Calculated properties

Compound  Symmetry  Theory  Result
CaMn3Ge2  P63/mmc, #194  r2SCAN meta-GGA  log-log slope of magnetic moment versus volume 0.55; bulk modulus (K) 57.7 GPa
Cs2ZnTiS4  Fddd, #70  r2SCAN+rVV10  energy above the ground-state hull 0.0 meV atom⁻¹; cohesion energy 4.05 eV/atom; ρ_calc 3.47 g/cm3